r2SCAN+rVV10 gives zinc blende Zn0.67Mg0.33O with S on 8.33% of the anion sites (stress-free, one quasi-random Zn32Mg16O44S4 cell) (remark: not checked against measurements) a lattice parameter a of 4.606 angstrom.

HISS gives the Au_Zn defect in B4 ZnO (net spin 1 μB at charge +2 and 0 μB at charge +1) (remark: such values missed their lab check) a Franck–Condon energy EFC in final charge state +2, from the ground-state geometry of initial charge state +1 of 0.72 eV, a S (q = +2, from the q = +1 geometry) of 22, an effective vibrational quantum ħΩ at charge +2 along the generalized coordinate Q between charge states +2 and +1 of 27 meV, a Franck–Condon energy EFC in final charge state +1, from the ground-state geometry of initial charge state +2 of 0.84 eV, a S (q = +1, from the q = +2 geometry) of 22 and an effective vibrational quantum ħΩ at charge +1 along the generalized coordinate Q between charge states +2 and +1 of 33 meV.